First-principles data

[r2SCAN+rVV10] ZnLaSi in P6₃/mmc: volume = 22.3 Å³/atom
[HSE06] GaCo₃Sc₂ in P6₃/mmc (remark: doubtful: the cells may be in different spin or electronic states, so their differences needn't come from the stated change): volume = 13.8 Å³/atom